[RPBE on r2SCAN geometries] nickel monoaluminide [Pm-3m, #221], Sn_Al, rich limits from the elemental reference phases or the onset of spontaneous vacancy formation, neglecting secondary compound phases (remark: not checked against measurements): solution energy (Ni-rich, Sn from bulk Sn) = 0.28 eV, solution energy (Al-rich, Sn from bulk Sn) = 1.32 eV
[r²SCAN] trinickel silicide [Pm-3m, #221], hydrogen trapped by the silicon vacancy, Si vacancy creation plus H insertion beside 3 Ni, chemical potentials set by H2 gas and pure silicon (remark: not checked against measurements): solution energy (without zero-point energy) = 3.24 eV, solution energy (with zero-point energy) = 3.30 eV
[DD-PBE0 on r2SCAN geometries] single interstitial Al atom in a-La2O3, q = +3, midgap Fermi level, mean over the most stable site in each supercell (remark: not checked against measurements; a learned potential made the glass; the glass settled further in some cells): solution energy (against a free Al atom) = -9.18 eV
[PBEsol on r2SCAN geometries] single interstitial Ta atom in a-Ti47N33O20, relaxed from the largest voids, site-averaged (remark: not checked against measurements; a learned potential made the glass): solution energy (against bulk Ta) = 0.23 eV
[DD-PBE0 on r2SCAN geometries] interstitial Al in a-SiN:H with 20 at.% H, q = +2, midgap Fermi level, mean over the most stable site in each supercell (remark: not checked against measurements; the glass is a bond-switching model; charge or spin leaves the guest in some cells; the guest binds to a flaw of the glass in some cells): solution energy (against a free Al atom) = -2.02 eV
[optB86b-vdW on r2SCAN geometries] Al3Sc [Pm-3m], Ag on Sc's site, rich limits set by the pure elements or spontaneous vacancies, ignoring other compounds (remark: not checked against measurements): solution energy (Al-rich, Ag from bulk Ag) = 0.91 eV, solution energy (Sc-rich, Ag from bulk Ag) = 2.82 eV
[RPBE on rescaled r2SCAN geometries] ruthenium metal [P63/mmc, #194], bound vacancy–boron pair, B coordinated by 8 Ru, vacancy formation energy included, relative to α-rhombohedral boron (remark: not checked against measurements): solution energy (without zero-point energy) = 1.88 eV
[HSE06 on r2SCAN geometries] an extra Cu atom in amorphous sp²-bonded BN, charge +1, Fermi level at mid-gap, mean over cells' lowest sites (remark: not checked against measurements; the glass is a bond-switching model; the guest binds to a flaw of the glass in some cells; the glass settled further in some cells): solution energy (against a free Cu atom) = -2.70 eV
[RPBE on r2SCAN geometries] copper dialuminide [I4/mcm, #140], Zr_Al (remark: not checked against measurements): solution energy (against bulk Zr and bulk Al) = -0.61 eV
[r2SCAN+rVV10 on r2SCAN geometries] isolated Ru atom dissolved interstitially in an amorphous Si-rich SiN:H dielectric (H atomic fraction 13%), q = +4, midgap Fermi level, mean over the most stable site in each supercell (remark: not checked against measurements; the glass is a bond-switching model): solution energy (against bulk Ru) = 6.51 eV, solution energy (against a free Ru atom) = -0.16 eV
[PBEsol on r2SCAN geometries] single interstitial Cu atom in a-Mo2C, relaxed from the largest voids, site-averaged (remark: not checked against measurements; a learned potential made the glass): solution energy (against bulk Cu) = 1.10 eV
[optB86b-vdW on r2SCAN geometries] Ti2AlN [P63/mmc, #194], Mo_Al (remark: not checked against measurements): solution energy (against bulk Mo and bulk Al) = 1.40 eV
[r²SCAN] platinum [Fm-3m, #225], C_i, lowest-energy site, C coordinated by 4 Pt, relative to C in diamond (remark: this method missed its lab check on heats of solution; run without spin, though r2SCAN would give the crystal moments): solution energy (without zero-point energy) = 1.61 eV
[DD-PBE0 on r2SCAN geometries] extra In atom in amorphous SiOₓ with x = 1.5, total cell charge 0, mean over cells of the lowest-energy site (remark: not checked against measurements; the glass is a bond-switching model): solution energy (against a free In atom) = -0.36 eV
[PBEsol on r2SCAN geometries] an extra Cu atom in hydrogenated amorphous silicon carbonitride (SiCN:H) with 39% H, charge +1, Fermi level at mid-gap, mean over cells' lowest sites (remark: not checked against measurements; the glass is a bond-switching model; the glass settled further in some cells): solution energy (against bulk Cu) = 1.85 eV, solution energy (against a free Cu atom) = -2.22 eV
[PBEsol on r2SCAN geometries] TaC [Fm-3m], Ru on C's site, rich limits set by the pure elements or spontaneous vacancies, ignoring other compounds (remark: not checked against measurements): solution energy (Ta-rich, Ru from bulk Ru) = 5.14 eV, solution energy (C-rich, Ru from bulk Ru) = 5.57 eV
[optB86b-vdW on r2SCAN geometries] TiAl3 [I4/mmm], Si on Ti's site (remark: not checked against measurements): solution energy (against bulk Si and bulk Ti) = 2.81 eV
[r²SCAN] TiSi2 [Fddd], interstitial Ni (remark: not checked against measurements): solution energy (against bulk Ni) = 0.42 eV
[optB86b-vdW on r2SCAN geometries] molybdenum mononitride [Pnma, #62], W_i (remark: not checked against measurements; the perfect host can distort, which makes this less sure; it pushes an atom of Mo off its site): solution energy (against bulk W) = 8.61 eV
[DD-PBE0 on r2SCAN geometries] single interstitial Ir atom in a-Al2O3, q = +3, midgap Fermi level, mean over the most stable site in each supercell (remark: not checked against measurements; a learned potential made the glass; the glass settled further in some cells): solution energy (against a free Ir atom) = -1.87 eV
[DD-PBE0 on r2SCAN geometries] single interstitial In atom in a-Si2N2O, total cell charge 0, mean over cells of the lowest-energy site (remark: not checked against measurements; a learned potential made the glass; charge or spin leaves the guest in some cells; the guest binds to a flaw of the glass in some cells): solution energy (against a free In atom) = -0.15 eV
[r2SCAN+rVV10 on rescaled r2SCAN geometries] palladium silicide [P-62m, #189], fluorine trapped by the palladium vacancy, the lowest of the inequivalent Pd sites, F next to 1 Si, including the vacancy's formation, F taken from HF with release of H2, removed Pd referred to the pure element (remark: not checked against measurements): solution energy (without zero-point energy) = 2.28 eV, solution energy (with zero-point energy from r2SCAN) = 2.21 eV
[r²SCAN] single interstitial Al atom in a-La2Si2O7, q = +1, midgap Fermi level, mean over the most stable site in each supercell (remark: not checked against measurements; a learned potential made the glass): solution energy (against bulk Al) = -0.72 eV, solution energy (against a free Al atom) = -4.30 eV
[r²SCAN] niobium mononitride [P-6m2, #187], Al_N (remark: not checked against measurements): solution energy (against bulk Al and N2) = 9.10 eV